free-standing ($\bar{1}$11) slab of monoclinic (P21/c) ZrO$_2$ with 5 cation layers, after adsorption of 4 HF per 44 Å² on each of the two surfaces by r2SCAN+rVV10 (remark: the same calculation in HSE06 missed its lab check; sensitive to the arrangement of H; the k-mesh can miss a band edge) => ionisation energy (from the bulk band edge, mean of both faces) 6.75 eV
a free-standing (-111) film of 5 cation layers cut from monoclinic (P21/c) Hf0.5Zr0.5O2, Hf and Zr in alternate planes, with 1 HCl taken up on each face per 44 Å² cell by one-shot HSE06 on r2SCAN+rVV10 orbitals and geometries (remark: not checked against measurements; sensitive to the arrangement of H; the k-mesh can miss a band edge) => ionisation energy (mean of both faces) 7.93 eV, electron affinity (mean of both faces) 2.58 eV, calculated band gap (counting any surface states) 5.35 eV
vacuum-separated HfO$_2$ (110) slab containing 8 cation planes and constructed from the non-centrosymmetric orthorhombic structure (space group Pca2_1), polar axis ∥ c, 3 O_ads (peroxide)/36 Å² on each face by one-shot HSE06 on r2SCAN+rVV10 orbitals and geometries (remark: this method missed its lab check; the k-mesh can miss a band edge) => ionisation energy (from the bulk band edge, face with the higher vacuum level) 9.46 eV, ionisation energy (from the bulk band edge, face with the lower vacuum level) 9.01 eV
free-standing α-Ga$_2$O$_3$(01$\bar{1}$2) slab (corundum, R$\bar{3}$c) with 8 cation layers, orientation given in the axes of a 5.0 × 5.0 × 13.4 Å cell, both faces clean by r2SCAN+rVV10 (remark: not checked against measurements; the k-mesh can miss a band edge) => ionisation energy (mean of both faces) 6.97 eV, electron affinity (mean of both faces) 4.03 eV, calculated band gap (counting any surface states) 2.94 eV
freestanding (100) film of orthorhombic TiO$_2$ (brookite, space group Pbca) with a thickness of 6 cation layers, Miller indices based on a 9.2 × 5.4 × 5.1 Å unit cell, each surface carrying 1 extra O in peroxide form per 28 Å² cell by one-shot HSE06 on r2SCAN+rVV10 orbitals and geometries (remark: not checked against measurements; the k-mesh can miss a band edge) => ionisation energy (mean of both faces) 8.88 eV